First-principles data

a-InGaZnO (In:Ga:Zn = 3:1:2), O atom (bonded to 3 In and 1 Zn; 3.72 Å from the defect) at interstitial H (charge -1; as a hydroxyl; nearest metals Ga at 2.4 Å, In at 2.6 Å, In at 2.7 Å, Zn at 3.3 Å and In at 3.6 Å)
functional: r2SCAN meta-GGA
remark: not checked against measurements; a learned potential made the glass; it may ionize in a larger cell; metals trap two of the electrons, and in HSE06 such forms are almost never as stable as charge +1; without the cell's charged background, about 0.2 eV higher per unit of positive charge; with the core hole its sign may differ
initial-state O 1s core-level binding energy shift relative to the O average in the defect-free film: 0.03 eV
initial-state O 1s core-level binding energy shift relative to the same atom in the defect-free structure: -0.07 eV

clean Ru(0001), reaction CF3C2H4SH → C3H4F3S* + H* (by C-H scission), supercell area of 1.01 nm²
functional: RPBE//r2SCAN+rVV10
remark: r2SCAN+rVV10 missed its lab check on barriers
reaction barrier from the adsorbed state: 0.82 eV
transition-state energy referenced to the reactants at infinite separation: 0.26 eV